DFT results

InGaZnO4 in P2/m, aluminum–vacancy defect pair (Al(Ga)–v(Zn)), Ga and Zn ordered in rows, charge -1, spin 1/2, about C1 symmetry, nucleus: In with 6 O at 2.10 to 2.26 Å, 4.64 Å from the atom with the most spin / DD-PBE0 on HSE06 geometries (remark: this charge is never the stable one) / CQ(¹¹⁵In) 218 MHz / Voronoi spin population of the atom 0.000 electrons